Simulation summary

compound & space group & system & method & remark & result \\
\hline
orthorhombic Cu2HgSiO4 & Pmn2_1 & -1.5% uniaxial strain along [010] & PBEsol & - & average volume per atom 12 A^3/atom \\
tetragonal Sc5InN6 & P4/mmm & -2% biaxial strain in the (001) plane & HSEsol & - & theoretical direct gap Eg,dir 1.043 eV \\
tetragonal Zr2Ir3CuSi4 & P-4m2 & +2% biaxial strain in the (001) plane & optPBE-vdW & - & DOS near EF (about ±0.2 eV) 0.500 states/eV per atom; direction-averaged in-plane stress σip (positive for tension) 2.070 GPa \\
monoclinic FeNbO4 & P2/c & +2% biaxial strain in the (001) plane, other dimensions held & PBEsol & - & maximum local spin moment 3.973 μB; E(ε) − E(0) 10.17 meV atom⁻¹; direction-averaged in-plane stress σip (positive for tension) 7.653 GPa \\
Ta2Al3 & Cmcm & at 15 GPa & r²SCAN & - & DOS near EF (about ±0.2 eV) 0.522 states/eV per atom \\
CrAuPd6 & P4/mmm & - & AM05 & not the ground state & magnetization M 0.3 μB per atom \\
rhombohedral Lu2YAlO6 & R-3 & - & r²SCAN & - & average volume per atom 12 A^3/atom \\
tetragonal Ba2RuFeO6 & P4/mmm & P4/mmm order with 33% unlike pairs & PBEsol & - & DOS near EF (about ±0.4 eV) 0.505 states/eV per atom; spin polarisation near the Fermi level -0.60 %; maximum local spin moment 3.166 μB \\